Simulation summary

Mo(C6H6)2 adsorbed on Si-terminated tetragonal MoSi2(112) precovered with 19.4 Mo per nm², 1.65 nm² cell / rev-vdW-DF2 (remark: the surface itself rearranges; an adsorbed state may be short-lived) / shortest bond from adsorbate Mo to surface Mo 2.58 Å / shortest bond from adsorbate C to surface Mo 2.15 Å / shortest bond from adsorbate H to surface Mo 2.09 Å / longest C-C bond length within the adsorbate 1.52 Å / longest Mo-C bond length within the adsorbate 2.51 Å